crystal  symmetry  case  theory  remark  electronic DOS in a window of about ±0.2 eV centered on the Fermi energy [states/eV per atom]
(110) orthorhombic NiIrGeSi surface  Pmm2  9.1 Å thick layer  LDA  -  0.384
vanadium disilicide  -  slab cut parallel to the (0001) plane, thickness of about 11 Å, with substitution of the outermost V by Mo  PBE  doubtful  0.573
rhombohedral InYCl2  R3m  two-dimensional crystal, number of layers: 1  PBE+D3(BJ)  -  0.959
(100) monoclinic WTaSi4 surface  C2/m  16.0 Å thick layer  PBEsol  -  0.423